compound & symmetry & theory & result \\
\hline
CdCl2-type NiI$_2$ & - & r²SCAN+rVV10, averaged at 300 K & ⟨m$_h$*⟩ 1.67 m_e \\
Ba$_2$Mg(BO$_3$)$_2$ & R$\bar{3}$m & r²SCAN, averaged at 300 K & ⟨m$_h$*⟩ 1.57 m_e \\
NaBaP & P-62m & a calculation of effective masses (r²SCAN on HSE06's structure, without spin-orbit coupling) & ⟨m$_h$*⟩ 0.45 m_e; electron DOS mass 0.47 m_e; minimum directional electron effective mass 0.24 m_e; electron effective mass in the heaviest direction 0.75 m_e; splitting between the lowest and next conduction bands at the conduction band minimum 0.46 eV; m*$_{DOS}$,h 0.56 m_e \\
CaZnSn$_2$P$_4$ & I$\bar{4}$ & r²SCAN, averaged at 300 K & ⟨m$_h$*⟩ 1.22 m_e \\
LiSbS2 & C2/c & r²SCAN+rVV10, averaged at 300 K & ⟨m$_h$*⟩ 0.21 m_e \\
Cs2TlSbI6 & R-3 & r²SCAN+rVV10, averaged at 300 K & ⟨m$_h$*⟩ 0.19 m_e \\
Lu$_3$InO$_6$ & Ia$\bar{3}$ & r²SCAN, averaged at 300 K & ⟨m$_h$*⟩ 6.69 m_e \\
K$_2$NaCu$_3$P$_2$ & R$\bar{3}$m & r²SCAN, without spin-orbit coupling, averaged at 300 K & ⟨m$_h$*⟩ 1.60 m_e \\